Relaxed structures from a DFT study of the reaction O-H* + WCl6 → O-WCl5* + HCl (first ligand exchange) on hydroxylated α-Al2O3(0001), with 15.3 bridging OH per nm²

They can include metastable forms, forms that only their symmetry keeps from distorting, and reference structures, such as a clean host or a free molecule. Many lattices were held, and may come from another functional. Learned potentials proposed many of the starting structures, and made any amorphous part.

A slab (49 Al, 6 Cl, 21 H, 84 O and 1 W atoms), relaxed in r2SCAN+rVV10 with the first 35 atoms held:
161
Lattice="12.5758 0 0 -6.2879 10.891 0 0 0 25" pbc="T T F"
Al 0.001 0 6
Al 8.085 1.556 6
Al 3.594 3.112 6
Al -0.897 4.668 6
Al 7.187 6.224 6
Al 2.696 7.78 6
Al -1.796 9.335 6
O 11.002 0.59 6.137
O 1.299 1.069 6.137
O 3.871 1.453 6.137
O 6.511 2.146 6.137
O 9.383 2.625 6.137
O -0.621 3.009 6.137
O 2.019 3.702 6.137
O 4.892 4.181 6.137
O 7.464 4.565 6.137
O -2.472 5.258 6.137
O 0.401 5.737 6.137
O 2.972 6.121 6.137
O 5.612 6.814 6.137
O -4.091 7.293 6.137
O -1.519 7.677 6.137
O 1.121 8.369 6.137
O 3.994 8.848 6.137
O 6.565 9.233 6.137
O -3.37 9.925 6.137
O -0.498 10.404 6.137
O 2.074 10.788 6.137
Al 5.39 1.038 7.002
Al 0.899 2.594 7.002
Al 8.984 4.149 7.002
Al 4.492 5.705 7.002
Al 0.001 7.261 7.002
Al -4.49 8.817 7.002
Al 3.594 10.373 7.002
Al 2.696 0.519 7.283
Al 10.778 2.073 7.281
Al 6.291 3.627 7.281
Al 1.796 5.183 7.275
Al -2.695 6.742 7.274
Al 5.393 8.301 7.276
Al 0.899 9.858 7.277
O 4.279 0.071 8.28
O 6.791 0.557 8.275
O 9.599 0.927 8.279
O -0.216 1.624 8.277
O 2.294 2.127 8.296
O 5.111 2.496 8.287
O 7.868 3.176 8.282
O 10.375 3.667 8.27
O 0.62 4.045 8.29
O 3.379 4.726 8.286
O 5.883 5.221 8.286
O 8.695 5.596 8.273
O -1.123 6.292 8.263
O 1.398 6.779 8.269
O 4.206 7.151 8.271
O 6.972 7.845 8.274
O -3.09 8.341 8.272
O -0.283 8.712 8.275
O 2.484 9.399 8.279
O 4.993 9.89 8.281
O -4.77 10.27 8.27
Al -0.921 4.665 9.139
Al 7.192 6.224 9.146
Al 2.694 7.777 9.126
Al 0.01 0.006 9.152
Al 8.087 1.548 9.161
Al 3.604 3.104 9.172
Al -1.796 9.343 9.155
Al 5.396 1.032 9.623
Al 0.892 2.591 9.625
Al 8.966 4.139 9.615
Al 4.496 5.694 9.593
Al -0.022 7.286 9.583
Al -4.471 8.818 9.598
Al 3.597 10.37 9.615
O 0.156 5.647 10.402
O 2.973 6.306 10.447
O 5.792 6.716 10.447
O 8.306 7.179 10.447
O 1.323 8.24 10.444
O 6.59 9.472 10.436
O 8.368 0.106 10.467
O 11.191 0.467 10.468
O 1.114 0.962 10.46
O 3.865 1.678 10.457
O 6.701 2.033 10.461
O 9.198 2.51 10.465
O -0.632 3.233 10.454
O 2.227 3.627 10.533
O 4.662 4.095 10.529
O 7.443 4.793 10.461
O -2.306 5.136 10.46
O -1.523 7.901 10.452
O 3.83 8.706 10.468
O -3.176 9.81 10.455
O -0.666 10.285 10.464
Al 1.666 5.22 11.251
Al 5.464 8.335 11.326
Al 2.698 0.493 11.406
Al 10.778 2.064 11.407
Al 6.285 3.635 11.412
Al -2.69 6.737 11.393
Al 0.927 9.833 11.406
Al 12.557 0.023 11.734
Al 8.06 1.579 11.737
Al -0.948 4.669 11.722
Al 7.2 6.244 11.711
Al 2.698 7.755 11.675
Al -1.794 9.342 11.723
Al 3.589 3.069 11.775
O 5.149 2.661 12.545
O 0.643 4.247 12.495
O 5.943 5.204 12.537
H 4.764 6.256 12.489
O 1.712 6.539 12.516
O 6.956 0.413 12.601
O 9.6 1.095 12.569
O -0.438 1.527 12.623
O 2.43 1.96 12.565
O 7.647 3.118 12.603
O -2.042 3.545 12.618
O 8.708 5.758 12.562
O -1.323 6.202 12.599
H -0.608 6.857 12.643
O 4.303 7.176 12.574
O 6.783 7.775 12.572
O -2.943 8.218 12.58
H 7.531 8.395 12.642
O -0.246 8.832 12.56
O 2.318 9.239 12.614
O 5.128 9.73 12.568
O -4.778 10.421 12.572
O -2.216 10.846 12.607
H 4.8 0.59 12.701
H 0.319 2.132 12.717
H 8.397 3.732 12.678
H 3.057 9.87 12.672
H 0.745 4.436 13.439
H 5.459 9.45 13.428
H 7.247 0.209 13.494
H 9.784 1.31 13.485
H 2.669 1.764 13.487
H 5.34 2.751 13.49
H -1.686 3.305 13.48
O 3.269 4.29 13.477
H 6.034 4.972 13.487
H 8.858 5.938 13.492
H 1.578 6.434 13.478
H -2.653 7.98 13.465
H -0.085 9.055 13.48
H -4.601 10.669 13.484
H 4.253 7.258 13.579
Cl 1.182 2.935 15.338
W 3.208 4.277 15.261
Cl 3.876 1.922 15.353
Cl 5.681 4.183 15.372
Cl 1.266 5.817 15.35
Cl 4.076 6.647 15.404
Cl 3.239 4.338 17.572

A slab (49 Al, 6 Cl, 21 H, 84 O and 1 W atoms), relaxed in r2SCAN+rVV10 with the first 35 atoms held:
161
Lattice="12.5758 0 0 -6.2879 10.891 0 0 0 25" pbc="T T F"
Al 0.001 0 6
Al 8.085 1.556 6
Al 3.594 3.112 6
Al -0.897 4.668 6
Al 7.187 6.224 6
Al 2.696 7.78 6
Al -1.796 9.335 6
O 11.002 0.59 6.137
O 1.299 1.069 6.137
O 3.871 1.453 6.137
O 6.511 2.146 6.137
O 9.383 2.625 6.137
O -0.621 3.009 6.137
O 2.019 3.702 6.137
O 4.892 4.181 6.137
O 7.464 4.565 6.137
O -2.472 5.258 6.137
O 0.401 5.737 6.137
O 2.972 6.121 6.137
O 5.612 6.814 6.137
O -4.091 7.293 6.137
O -1.519 7.677 6.137
O 1.121 8.369 6.137
O 3.994 8.848 6.137
O 6.565 9.233 6.137
O -3.37 9.925 6.137
O -0.498 10.404 6.137
O 2.074 10.788 6.137
Al 5.39 1.038 7.002
Al 0.899 2.594 7.002
Al 8.984 4.149 7.002
Al 4.492 5.705 7.002
Al 0.001 7.261 7.002
Al -4.49 8.817 7.002
Al 3.594 10.373 7.002
Al 2.695 0.517 7.282
Al 10.778 2.072 7.281
Al 6.292 3.628 7.28
Al 1.797 5.186 7.276
Al -2.696 6.743 7.275
Al 5.391 8.3 7.279
Al 0.9 9.858 7.277
O 4.28 0.071 8.278
O 6.789 0.559 8.276
O 9.597 0.929 8.274
O -0.211 1.625 8.273
O 2.295 2.128 8.292
O 5.112 2.495 8.285
O 7.868 3.176 8.281
O 10.375 3.667 8.269
O 0.623 4.046 8.291
O 3.379 4.728 8.289
O 5.883 5.219 8.288
O 8.695 5.595 8.272
O -1.121 6.291 8.263
O 1.402 6.778 8.275
O 4.204 7.148 8.275
O 6.971 7.843 8.272
O -3.091 8.34 8.269
O -0.282 8.712 8.275
O 2.48 9.4 8.278
O 4.99 9.89 8.276
O -4.77 10.271 8.268
Al 0.005 0.002 9.15
Al -0.921 4.664 9.138
Al 7.191 6.225 9.148
Al 2.697 7.782 9.14
Al 8.089 1.55 9.161
Al 3.606 3.106 9.155
Al -1.799 9.341 9.152
Al 5.402 1.03 9.617
Al 0.889 2.588 9.618
Al 8.967 4.141 9.614
Al 4.501 5.699 9.604
Al -0.019 7.286 9.584
Al -4.481 8.815 9.6
Al 3.598 10.369 9.617
O 11.195 0.483 10.444
O 3.863 1.669 10.449
O -0.632 3.236 10.446
O 0.16 5.647 10.409
O 8.309 7.177 10.44
O 6.581 9.47 10.43
O 8.364 0.11 10.46
O 1.119 0.965 10.46
O 6.698 2.036 10.466
O 9.195 2.513 10.465
O 2.233 3.623 10.531
O 4.667 4.087 10.533
O 7.446 4.792 10.462
O -2.302 5.137 10.459
O 2.984 6.303 10.474
O 5.791 6.714 10.455
O -1.523 7.898 10.451
O 1.321 8.228 10.456
O 3.819 8.706 10.459
O -3.176 9.807 10.451
O -0.668 10.285 10.461
Al 1.675 5.224 11.243
Al 2.693 0.483 11.397
Al 10.779 2.063 11.396
Al 6.296 3.643 11.419
Al -2.693 6.736 11.391
Al 5.447 8.336 11.358
Al 0.926 9.832 11.396
Al 12.553 0.018 11.73
Al 8.062 1.577 11.737
Al 3.598 3.043 11.733
Al -0.945 4.67 11.72
Al 7.191 6.252 11.709
Al 2.714 7.763 11.71
Al -1.797 9.336 11.718
O 5.141 2.668 12.54
O 0.656 4.236 12.474
O 1.698 6.534 12.54
O 5.115 9.769 12.519
O 6.947 0.42 12.606
O 9.604 1.099 12.559
O -0.43 1.536 12.611
O 2.441 1.967 12.578
O 7.649 3.11 12.62
O -2.041 3.547 12.61
O 5.968 5.185 12.554
O 8.708 5.759 12.559
O -1.317 6.201 12.602
H -0.596 6.852 12.636
O 6.783 7.773 12.56
O -2.941 8.216 12.581
O -0.251 8.837 12.557
O 2.294 9.263 12.606
O -4.769 10.422 12.555
O -2.211 10.85 12.604
H 4.833 0.565 12.666
H 0.333 2.136 12.67
H 8.402 3.723 12.684
H 4.655 6.387 12.673
O 4.278 7.306 12.662
H 7.508 8.411 12.664
H 3.048 9.875 12.681
H 0.794 4.278 13.428
H 7.288 0.179 13.473
H 9.809 1.239 13.485
H 2.734 1.726 13.468
H 5.309 2.643 13.486
H -1.699 3.279 13.469
H 6.119 4.987 13.488
H 8.853 5.976 13.481
H 1.745 6.408 13.497
H -2.644 7.977 13.463
H -0.086 9.075 13.472
H 5.219 9.537 13.465
H -4.623 10.603 13.486
O 3.266 4.256 13.586
H 4.431 7.737 13.741
Cl 4.682 8.441 15.171
Cl 4.081 1.995 15.383
Cl 1.064 3.2 15.367
W 3.205 4.2 15.357
Cl 5.326 5.068 15.606
Cl 2.224 6.271 15.573
Cl 3.14 4.031 17.697

A slab (49 Al, 6 Cl, 21 H, 84 O and 1 W atoms), relaxed in r2SCAN+rVV10 with the first 35 atoms held:
161
Lattice="12.5758 0 0 -6.2879 10.891 0 0 0 25" pbc="T T F"
Al 0.001 0 6
Al 8.085 1.556 6
Al 3.594 3.112 6
Al -0.897 4.668 6
Al 7.187 6.224 6
Al 2.696 7.78 6
Al -1.796 9.335 6
O 11.002 0.59 6.137
O 1.299 1.069 6.137
O 3.871 1.453 6.137
O 6.511 2.146 6.137
O 9.383 2.625 6.137
O -0.621 3.009 6.137
O 2.019 3.702 6.137
O 4.892 4.181 6.137
O 7.464 4.565 6.137
O -2.472 5.258 6.137
O 0.401 5.737 6.137
O 2.972 6.121 6.137
O 5.612 6.814 6.137
O -4.091 7.293 6.137
O -1.519 7.677 6.137
O 1.121 8.369 6.137
O 3.994 8.848 6.137
O 6.565 9.233 6.137
O -3.37 9.925 6.137
O -0.498 10.404 6.137
O 2.074 10.788 6.137
Al 5.39 1.038 7.002
Al 0.899 2.594 7.002
Al 8.984 4.149 7.002
Al 4.492 5.705 7.002
Al 0.001 7.261 7.002
Al -4.49 8.817 7.002
Al 3.594 10.373 7.002
Al 2.695 0.516 7.281
Al 10.778 2.072 7.28
Al 6.293 3.629 7.279
Al 1.797 5.187 7.275
Al -2.697 6.743 7.275
Al 5.391 8.3 7.28
Al 0.901 9.857 7.277
O 4.28 0.07 8.278
O 6.789 0.559 8.277
O 9.598 0.93 8.275
O -0.21 1.624 8.275
O 2.296 2.127 8.291
O 5.113 2.494 8.284
O 7.868 3.176 8.281
O 10.376 3.667 8.269
O 0.623 4.046 8.291
O 3.379 4.727 8.286
O 5.883 5.219 8.288
O 8.696 5.596 8.273
O -1.121 6.292 8.264
O 1.401 6.78 8.275
O 4.206 7.149 8.276
O 6.972 7.844 8.274
O -3.092 8.34 8.27
O -0.283 8.712 8.276
O 2.48 9.4 8.278
O 4.991 9.891 8.274
O -4.771 10.27 8.271
Al 3.607 3.108 9.144
Al -0.92 4.666 9.137
Al 2.698 7.784 9.148
Al 8.091 1.551 9.159
Al 7.19 6.225 9.152
Al -1.801 9.338 9.151
Al -6.285 10.889 9.15
Al 5.406 1.027 9.614
Al 0.889 2.587 9.615
Al 8.967 4.143 9.613
Al 4.504 5.704 9.607
Al -0.016 7.288 9.585
Al -4.488 8.814 9.604
Al 3.598 10.369 9.616
O 11.195 0.485 10.445
O 3.865 1.664 10.444
O -0.629 3.236 10.448
O 0.16 5.647 10.408
O 8.31 7.178 10.445
O 6.575 9.466 10.442
O 8.363 0.112 10.461
O 1.122 0.966 10.46
O 6.697 2.037 10.468
O 9.196 2.514 10.464
O 2.235 3.622 10.528
O 4.669 4.085 10.53
O 7.451 4.79 10.463
O -2.3 5.136 10.46
O 2.981 6.303 10.462
O 5.799 6.712 10.455
O -1.523 7.898 10.452
O 1.322 8.227 10.461
O 3.817 8.717 10.458
O -3.178 9.805 10.454
O -0.669 10.284 10.462
Al 1.679 5.228 11.235
Al 2.695 0.481 11.394
Al 10.78 2.063 11.395
Al 6.3 3.646 11.422
Al -2.692 6.734 11.39
Al 5.428 8.321 11.394
Al 0.927 9.828 11.395
Al 12.558 0.021 11.722
Al 8.061 1.574 11.732
Al 3.605 3.031 11.707
Al -0.942 4.671 11.718
Al 7.189 6.253 11.715
Al 2.735 7.764 11.727
Al -1.797 9.336 11.717
O 5.135 2.675 12.545
O 0.662 4.233 12.475
O 1.7 6.531 12.541
O 5.12 9.79 12.536
O 6.943 0.421 12.605
O 9.604 1.1 12.559
O -0.424 1.539 12.611
O 2.45 1.977 12.58
O 7.652 3.103 12.623
O -2.035 3.547 12.613
O 5.985 5.172 12.556
O 8.713 5.757 12.559
O -1.312 6.2 12.603
H -0.592 6.852 12.634
O 4.277 7.348 12.636
O 6.795 7.776 12.582
O -2.938 8.216 12.585
O -0.253 8.837 12.56
O 2.289 9.272 12.613
O -4.766 10.431 12.558
O -2.209 10.852 12.605
H 4.84 0.561 12.659
H 0.334 2.146 12.661
H 8.401 3.72 12.685
H 4.601 6.424 12.673
H 7.534 8.404 12.651
H 3.045 9.884 12.675
H 0.795 4.316 13.425
H 7.294 0.175 13.466
H 9.796 1.275 13.482
H 2.757 1.73 13.463
H 5.304 2.654 13.49
H -1.681 3.278 13.466
H 6.133 4.976 13.49
H 8.859 5.975 13.481
H 1.763 6.401 13.496
H -2.628 7.97 13.46
H -0.091 9.082 13.473
H 5.29 9.575 13.465
H -4.614 10.625 13.485
O 3.261 4.275 13.635
H 4.498 7.873 14.089
Cl 4.756 8.475 15.291
Cl 4.059 1.999 15.419
Cl 1.059 3.216 15.405
W 3.197 4.2 15.394
Cl 5.337 5.042 15.638
Cl 2.208 6.281 15.602
Cl 3.139 4.06 17.744

A slab (49 Al, 6 Cl, 21 H, 84 O and 1 W atoms), relaxed in r2SCAN+rVV10 with the first 35 atoms held:
161
Lattice="12.5758 0 0 -6.2879 10.891 0 0 0 25" pbc="T T F"
Al 0.001 0 6
Al 8.085 1.556 6
Al 3.594 3.112 6
Al -0.897 4.668 6
Al 7.187 6.224 6
Al 2.696 7.78 6
Al -1.796 9.335 6
O 11.002 0.59 6.137
O 1.299 1.069 6.137
O 3.871 1.453 6.137
O 6.511 2.146 6.137
O 9.383 2.625 6.137
O -0.621 3.009 6.137
O 2.019 3.702 6.137
O 4.892 4.181 6.137
O 7.464 4.565 6.137
O -2.472 5.258 6.137
O 0.401 5.737 6.137
O 2.972 6.121 6.137
O 5.612 6.814 6.137
O -4.091 7.293 6.137
O -1.519 7.677 6.137
O 1.121 8.369 6.137
O 3.994 8.848 6.137
O 6.565 9.233 6.137
O -3.37 9.925 6.137
O -0.498 10.404 6.137
O 2.074 10.788 6.137
Al 5.39 1.038 7.002
Al 0.899 2.594 7.002
Al 8.984 4.149 7.002
Al 4.492 5.705 7.002
Al 0.001 7.261 7.002
Al -4.49 8.817 7.002
Al 3.594 10.373 7.002
Al 2.695 0.514 7.28
Al 10.778 2.072 7.281
Al 6.295 3.631 7.279
Al 1.795 5.189 7.273
Al -2.697 6.743 7.276
Al 5.392 8.299 7.283
Al 0.9 9.856 7.277
O 4.279 0.07 8.275
O 6.789 0.56 8.276
O 9.601 0.928 8.275
O -0.211 1.621 8.279
O 2.296 2.124 8.286
O 5.113 2.494 8.279
O 7.87 3.174 8.277
O 10.378 3.666 8.268
O 0.622 4.044 8.287
O 3.38 4.732 8.279
O 5.884 5.219 8.285
O 8.698 5.596 8.271
O -1.122 6.294 8.261
O 1.4 6.782 8.272
O 4.206 7.15 8.279
O 6.972 7.844 8.278
O -3.094 8.342 8.272
O -0.286 8.715 8.273
O 2.482 9.4 8.277
O 4.992 9.89 8.279
O -4.773 10.27 8.275
Al 3.605 3.113 9.118
Al -0.92 4.668 9.136
Al 2.696 7.782 9.145
Al 8.093 1.553 9.157
Al 7.194 6.22 9.158
Al -1.806 9.34 9.154
Al -6.284 10.887 9.157
Al 5.411 1.025 9.608
Al 0.89 2.587 9.614
Al 8.973 4.142 9.615
Al 4.507 5.704 9.613
Al -0.021 7.293 9.583
Al -4.491 8.812 9.611
Al 3.597 10.366 9.615
O 3.866 1.654 10.431
O 0.159 5.648 10.396
O 8.361 0.112 10.457
O 11.192 0.471 10.463
O 1.12 0.967 10.466
O 6.694 2.036 10.469
O 9.204 2.509 10.458
O -0.623 3.234 10.451
O 2.246 3.628 10.499
O 4.683 4.083 10.52
O 7.46 4.785 10.454
O -2.293 5.135 10.456
O 2.976 6.307 10.463
O 5.805 6.702 10.456
O 8.307 7.179 10.453
O -1.527 7.904 10.45
O 1.317 8.241 10.45
O 3.816 8.718 10.464
O 6.57 9.46 10.461
O -3.186 9.813 10.462
O -0.676 10.287 10.459
Al 1.675 5.232 11.225
Al 2.687 0.494 11.41
Al 10.784 2.065 11.399
Al 6.32 3.642 11.441
Al -2.688 6.736 11.392
Al 5.416 8.284 11.392
Al 0.913 9.836 11.394
Al 3.638 3.008 11.642
Al 12.548 0.009 11.733
Al 8.069 1.562 11.725
Al -0.928 4.672 11.72
Al 7.189 6.242 11.731
Al 2.704 7.781 11.722
Al -1.806 9.35 11.723
O 0.686 4.234 12.475
O 1.644 6.559 12.517
O 6.932 0.428 12.588
O 9.612 1.087 12.558
O -0.422 1.537 12.616
O 2.453 2.059 12.573
O 5.108 2.7 12.582
O 7.678 3.075 12.619
O -2.025 3.547 12.613
O 6.072 5.122 12.578
O 8.733 5.763 12.551
O -1.304 6.204 12.597
H -0.581 6.853 12.629
O 4.236 7.275 12.583
O 6.783 7.771 12.6
O -2.943 8.224 12.585
H 7.535 8.387 12.645
O -0.263 8.847 12.555
O 2.272 9.288 12.613
O 5.131 9.754 12.597
O -4.769 10.46 12.58
O -2.222 10.872 12.609
H 4.817 0.593 12.69
H 0.337 2.146 12.653
H 8.418 3.701 12.688
H 3.022 9.904 12.68
H 4.03 5.7 13.119
H 0.833 4.398 13.42
H 7.244 0.195 13.467
H 9.773 1.302 13.479
H 2.7 1.91 13.499
H 5.273 2.838 13.526
H -1.676 3.289 13.471
H 6.264 4.912 13.503
H 8.885 5.933 13.482
H 1.638 6.494 13.484
H 4.386 7.557 13.499
H -2.641 7.975 13.462
H -0.084 9.057 13.474
H 5.456 9.493 13.465
H -4.597 10.686 13.497
O 3.6 4.922 13.632
Cl 3.347 2.431 15.523
Cl 5.829 3.857 15.507
Cl 1.189 4.332 15.52
W 3.573 4.847 15.502
Cl 5.205 6.658 15.477
Cl 2.336 6.975 15.501
Cl 3.606 4.921 17.774

A slab (49 Al, 6 Cl, 21 H, 84 O and 1 W atoms), relaxed in r2SCAN+rVV10 with the first 35 atoms held:
161
Lattice="12.5758 0 0 -6.2879 10.891 0 0 0 25" pbc="T T F"
Al 0.001 0 6
Al 8.085 1.556 6
Al 3.594 3.112 6
Al -0.897 4.668 6
Al 7.187 6.224 6
Al 2.696 7.78 6
Al -1.796 9.335 6
O 11.002 0.59 6.137
O 1.299 1.069 6.137
O 3.871 1.453 6.137
O 6.511 2.146 6.137
O 9.383 2.625 6.137
O -0.621 3.009 6.137
O 2.019 3.702 6.137
O 4.892 4.181 6.137
O 7.464 4.565 6.137
O -2.472 5.258 6.137
O 0.401 5.737 6.137
O 2.972 6.121 6.137
O 5.612 6.814 6.137
O -4.091 7.293 6.137
O -1.519 7.677 6.137
O 1.121 8.369 6.137
O 3.994 8.848 6.137
O 6.565 9.233 6.137
O -3.37 9.925 6.137
O -0.498 10.404 6.137
O 2.074 10.788 6.137
Al 5.39 1.038 7.002
Al 0.899 2.594 7.002
Al 8.984 4.149 7.002
Al 4.492 5.705 7.002
Al 0.001 7.261 7.002
Al -4.49 8.817 7.002
Al 3.594 10.373 7.002
Al 2.696 0.519 7.283
Al 10.778 2.073 7.281
Al 6.291 3.627 7.28
Al 1.796 5.184 7.275
Al -2.695 6.742 7.274
Al 5.393 8.301 7.277
Al 0.899 9.858 7.277
O 4.28 0.071 8.279
O 6.79 0.557 8.274
O 9.599 0.927 8.279
O -0.215 1.624 8.276
O 2.294 2.127 8.295
O 5.11 2.496 8.286
O 7.869 3.177 8.281
O 10.375 3.667 8.269
O 0.62 4.045 8.29
O 3.379 4.726 8.286
O 5.883 5.221 8.286
O 8.696 5.597 8.272
O -1.123 6.292 8.263
O 1.398 6.779 8.269
O 4.206 7.151 8.271
O 6.972 7.845 8.274
O -3.09 8.341 8.271
O -0.283 8.712 8.274
O 2.485 9.399 8.28
O 4.993 9.89 8.281
O -4.77 10.27 8.269
Al -0.921 4.665 9.14
Al 7.193 6.224 9.145
Al 2.694 7.777 9.127
Al 0.009 0.006 9.151
Al 8.087 1.549 9.16
Al 3.604 3.104 9.17
Al -1.796 9.343 9.155
Al 5.396 1.032 9.621
Al 0.892 2.591 9.624
Al 8.967 4.139 9.615
Al 4.496 5.694 9.592
Al -0.021 7.286 9.584
Al -4.471 8.818 9.597
Al 3.596 10.37 9.616
O 0.157 5.647 10.403
O 2.975 6.307 10.448
O 5.792 6.716 10.449
O 8.306 7.179 10.447
O 1.323 8.239 10.445
O 6.589 9.471 10.436
O 8.366 0.106 10.468
O 11.191 0.467 10.468
O 1.113 0.962 10.458
O 3.865 1.678 10.455
O 6.702 2.034 10.456
O 9.2 2.51 10.463
O -0.633 3.233 10.452
O 2.228 3.628 10.531
O 4.663 4.095 10.527
O 7.443 4.793 10.46
O -2.304 5.136 10.46
O -1.523 7.901 10.451
O 3.83 8.705 10.471
O -3.176 9.811 10.453
O -0.666 10.285 10.462
Al 1.669 5.22 11.249
Al 5.464 8.334 11.327
Al 2.697 0.494 11.402
Al 10.779 2.065 11.407
Al 6.284 3.634 11.406
Al -2.689 6.738 11.393
Al 0.926 9.833 11.409
Al 12.556 0.022 11.734
Al 8.06 1.58 11.735
Al -0.946 4.67 11.723
Al 7.2 6.243 11.71
Al 2.697 7.755 11.678
Al -1.795 9.344 11.722
Al 3.59 3.068 11.774
O 5.152 2.653 12.539
O 0.647 4.245 12.491
O 5.943 5.204 12.541
H 4.768 6.252 12.496
O 1.709 6.538 12.516
O 6.951 0.419 12.598
O 9.6 1.097 12.568
O -0.436 1.527 12.621
O 2.426 1.963 12.562
O 7.648 3.12 12.599
O -2.04 3.546 12.618
O 8.709 5.757 12.56
O -1.322 6.203 12.599
H -0.604 6.855 12.645
O 4.303 7.173 12.579
O 6.783 7.774 12.572
O -2.943 8.219 12.579
H 7.53 8.395 12.643
O -0.247 8.836 12.559
O 2.317 9.239 12.616
O 5.129 9.729 12.57
O -4.777 10.419 12.569
O -2.218 10.849 12.603
H 4.797 0.595 12.697
H 0.325 2.129 12.71
H 8.396 3.736 12.674
H 3.053 9.874 12.675
H 0.763 4.382 13.441
H 5.461 9.453 13.431
H 7.214 0.238 13.505
H 9.776 1.312 13.486
H 2.669 1.765 13.484
H 5.351 2.759 13.481
H -1.682 3.303 13.479
O 3.291 4.285 13.478
H 6.047 4.965 13.487
H 8.859 5.936 13.49
H 1.598 6.425 13.481
H -2.653 7.982 13.464
H -0.085 9.057 13.479
H -4.598 10.669 13.48
H 4.278 7.265 13.581
Cl 3.808 1.883 15.34
Cl 1.16 3.027 15.338
Cl 5.723 4.051 15.344
W 3.251 4.274 15.264
Cl 1.396 5.905 15.391
Cl 4.246 6.582 15.413
Cl 3.309 4.294 17.574

A slab (49 Al, 6 Cl, 21 H, 84 O and 1 W atoms), relaxed in r2SCAN+rVV10 with the first 35 atoms held:
161
Lattice="12.5758 0 0 -6.2879 10.891 0 0 0 25" pbc="T T F"
Al 0.001 0 6
Al 8.085 1.556 6
Al 3.594 3.112 6
Al -0.897 4.668 6
Al 7.187 6.224 6
Al 2.696 7.78 6
Al -1.796 9.335 6
O 11.002 0.59 6.137
O 1.299 1.069 6.137
O 3.871 1.453 6.137
O 6.511 2.146 6.137
O 9.383 2.625 6.137
O -0.621 3.009 6.137
O 2.019 3.702 6.137
O 4.892 4.181 6.137
O 7.464 4.565 6.137
O -2.472 5.258 6.137
O 0.401 5.737 6.137
O 2.972 6.121 6.137
O 5.612 6.814 6.137
O -4.091 7.293 6.137
O -1.519 7.677 6.137
O 1.121 8.369 6.137
O 3.994 8.848 6.137
O 6.565 9.233 6.137
O -3.37 9.925 6.137
O -0.498 10.404 6.137
O 2.074 10.788 6.137
Al 5.39 1.038 7.002
Al 0.899 2.594 7.002
Al 8.984 4.149 7.002
Al 4.492 5.705 7.002
Al 0.001 7.261 7.002
Al -4.49 8.817 7.002
Al 3.594 10.373 7.002
Al 2.696 0.519 7.283
Al 10.778 2.073 7.281
Al 6.291 3.627 7.281
Al 1.796 5.184 7.275
Al -2.695 6.742 7.274
Al 5.393 8.301 7.277
Al 0.899 9.858 7.277
O 4.28 0.072 8.279
O 6.79 0.557 8.274
O 9.599 0.927 8.278
O -0.215 1.624 8.276
O 2.294 2.127 8.294
O 5.11 2.496 8.286
O 7.868 3.176 8.281
O 10.374 3.667 8.269
O 0.62 4.045 8.289
O 3.38 4.726 8.286
O 5.883 5.221 8.286
O 8.695 5.597 8.273
O -1.123 6.292 8.263
O 1.399 6.779 8.269
O 4.207 7.151 8.272
O 6.972 7.845 8.275
O -3.09 8.341 8.272
O -0.283 8.712 8.274
O 2.485 9.399 8.279
O 4.993 9.89 8.281
O -4.77 10.27 8.269
Al -0.921 4.664 9.14
Al 7.193 6.224 9.146
Al 2.694 7.776 9.127
Al 0.009 0.007 9.151
Al 8.088 1.549 9.16
Al 3.603 3.104 9.17
Al -1.795 9.344 9.155
Al 5.396 1.032 9.621
Al 0.891 2.592 9.624
Al 8.967 4.139 9.615
Al 4.497 5.694 9.593
Al -0.022 7.285 9.584
Al -4.47 8.818 9.598
Al 3.597 10.369 9.615
O -0.635 3.233 10.449
O 0.156 5.646 10.403
O 2.975 6.307 10.449
O 5.792 6.715 10.45
O 8.306 7.179 10.447
O 1.322 8.24 10.445
O 6.589 9.471 10.437
O 8.367 0.106 10.466
O 11.191 0.466 10.467
O 1.113 0.963 10.458
O 3.865 1.679 10.456
O 6.701 2.034 10.458
O 9.199 2.51 10.464
O 2.23 3.628 10.527
O 4.664 4.095 10.529
O 7.443 4.793 10.461
O -2.305 5.137 10.46
O -1.524 7.902 10.451
O 3.83 8.705 10.471
O -3.176 9.812 10.454
O -0.666 10.285 10.462
Al 1.669 5.219 11.249
Al 5.464 8.334 11.326
Al 2.696 0.496 11.405
Al 10.779 2.065 11.406
Al 6.285 3.632 11.409
Al -2.689 6.739 11.393
Al 0.926 9.833 11.406
Al 12.556 0.021 11.733
Al 8.062 1.579 11.734
Al -0.946 4.671 11.724
Al 7.2 6.242 11.711
Al 2.695 7.755 11.679
Al -1.796 9.346 11.723
Al 3.592 3.069 11.771
O 5.148 2.653 12.544
O 0.647 4.245 12.481
O 5.945 5.201 12.545
H 4.76 6.253 12.498
O 1.705 6.539 12.513
O 6.956 0.416 12.596
O 9.602 1.097 12.568
O -0.435 1.527 12.62
O 2.424 1.969 12.563
O 7.648 3.118 12.6
O -2.039 3.546 12.619
O 8.709 5.758 12.56
O -1.323 6.204 12.598
H -0.603 6.854 12.646
O 4.301 7.175 12.582
O 6.782 7.773 12.573
O -2.943 8.22 12.579
H 7.53 8.393 12.644
O -0.248 8.838 12.558
O 2.316 9.239 12.617
O 5.129 9.728 12.57
O -4.777 10.423 12.571
O -2.219 10.851 12.605
H 4.795 0.599 12.7
H 0.328 2.125 12.702
H 8.397 3.733 12.674
H 3.055 9.871 12.677
H 0.776 4.306 13.439
H 5.462 9.453 13.431
H 7.231 0.223 13.496
H 9.778 1.313 13.485
H 2.668 1.776 13.487
H 5.348 2.772 13.486
H -1.681 3.307 13.48
O 3.29 4.301 13.484
H 6.052 4.963 13.489
H 8.859 5.937 13.49
H 1.593 6.425 13.478
H -2.653 7.982 13.464
H -0.084 9.055 13.478
H -4.599 10.674 13.481
H 4.288 7.271 13.583
Cl 1.112 3.118 15.327
Cl 5.712 4.006 15.344
W 3.249 4.305 15.269
Cl 3.725 1.897 15.362
Cl 1.454 5.988 15.413
Cl 4.32 6.579 15.414
Cl 3.302 4.308 17.58
